DFT results

[DFT-r2SCAN] LiLaSn3Te5 (No. 160): bulk modulus B = 30 GPa
[DFT-r2SCAN] CsCo2As2 (001) surface (No. 38), treated as non-magnetic (remark: perhaps lowered by a distortion): surface energy γ = 0.47 J m-2
[r2SCAN+rVV10] Tl4Zr3Se8 (No. 166): net spin moment = 0.00 μ_B/atom
[DFT-HSE06] HfGe2O6 (No. 136): heat of formation = -2.25 eV/atom
[the Boltzmann equation for a metal (on r2SCAN's electron-phonon coupling, with PBEsol's spin-orbit correction)] Hf3ZrC4 (No. 166): r2SCAN electron mean free path at 300 K, including any spin-orbit correction = 24.9 nm, phonon contribution to the electrical resistivity at 300 K = 15.08 uOhm cm, r2SCAN square-wire resistivity ρ (w = 8 nm, T = 300 K, any SOC correction included) = 57.4 uOhm cm, electron Drude lifetime τ_D at T = 300 K from r2SCAN, with spin–orbit correction if any = 29.0 fs, resistivity anisotropy ρ_max/ρ_min (r2SCAN, with any spin-orbit correction) = 1.00, phonon-limited resistivity at 300 K along the most conductive direction (r2SCAN, with any spin-orbit correction) = 15.07 uOhm cm
[Boltzmann equation in r2SCAN+U] MgVO3 (Cmcm): off-diagonal share of the phonon thermal conductivity at 600 K in an r2SCAN+U BTE calculation = 9.48 %, mean phonon Γ/ω at 600 K (r2SCAN+U BTE) = 3.98 %
[DFT-r2SCAN] Ti5Pt5GaGe2Si2 (No. 119): heat of formation = -0.97 eV/atom
[DFT-PBEsol] Y9HgTaMo5O32 (No. 3): shear modulus = 47 GPa, modulus of elasticity = 124 GPa